Simulation summary

| compound | symmetry | case | functional | remark | result |
|---|---|---|---|---|---|
| (100)-oriented ZrAu₃ surface | Pmmn | 4.8 Å film | HISS+SOC | doubtful: it includes the strain energy of another functional's geometry | surface energy 1.28 J/m2 |
| Y₂Pd₆P₃ | P31m | - | r²SCAN-L | - | density of states within about 0.4 eV of the Fermi level 0.440 states/eV per atom |